First-principles data

Li2RhIn (F-43m) was studied in r²SCAN, where its formation energy from the elements equals -0.41 eV atom⁻¹.
Within r²SCAN, tetragonal TlGaCl4 (#88) is found to have a formation energy from the elements of -1.36 eV atom⁻¹.
tetragonal Cu3In3Te4I4 (#81) was studied in r2SCAN+rVV10, where its formation energy from the elements equals -0.39 eV atom⁻¹.
Within r²SCAN, Y4PSe3 (I4/mmm) is found to have a formation energy from the elements of -2.03 eV atom⁻¹.
Within r²SCAN, SrPtSbH (P3m1) is found to have a formation energy from the elements of -0.82 eV atom⁻¹.
Within r²SCAN, cubic TaTc2Ge (#225) is found to have a formation energy from the elements of -0.36 eV atom⁻¹.
Within r2SCAN+rVV10, CsMgSb (P63/mmc) is found to have a formation energy from the elements of -0.62 eV atom⁻¹.
Within r2SCAN+D4, LuSeF (Pmmn) is found to have a formation energy from the elements of -2.99 eV atom⁻¹.
Within r²SCAN, BaIr2BP (P4/nmm) is found to have a formation energy from the elements of -0.81 eV atom⁻¹.
Within r2SCAN+rVV10, trigonal NaCoP2S6 (#149) is found to have a formation energy from the elements of -0.51 eV atom⁻¹.
RbTlBr2 (Fm-3m) was studied in r2SCAN+rVV10, where its formation energy from the elements equals -1.47 eV atom⁻¹.
Within r²SCAN, Ba2HfSbO6 (R3m) is found to have a formation energy from the elements of -2.92 eV atom⁻¹.